DFT results

Compound & System & Theory & Remark & Isotropic hyperfine interaction with the ²⁹Si nucleus [MHz] & Anisotropic part b of the silicon-29 hyperfine interaction (where A∥ = a + 2b) [MHz] \\
\hline
diamond cubic elemental silicon & Sc interstitial, charge +2, spin 1/2, about C3v symmetry, nucleus: Si with 4 Si at 2.34 to 2.48 Å and 1 Sc at 2.83 Å, 2.83 Å from the atom with the most spin, mean of 3 alike & DD-PBE0 on HSE06 geometries & the isotropic part lacks core polarization & -3.69 & -7.27 \\
4H-carborundum & complex formed by O at the C position and the C vacancy, 4H polytype, charge -1, spin 1/2, on the hexagonal site of C and the quasi-cubic site of C, about Cs symmetry, nucleus: Si with 2 C at 2.19 to 2.20 Å and 3 Si at 2.30 to 2.42 Å, with the most spin & DD-PBE0 on HSE06 geometries & the isotropic part lacks core polarization & -723 & -6.37 \\